Calculated properties

- tetragonal SrCu2Al9 in No. 141: r2SCAN, from the Fermi surface mean plasma energy ħω_p 4.41 eV
- orthorhombic ScFeAl in No. 38: r2SCAN, from the Fermi surface mean plasma energy ħω_p 2.37 eV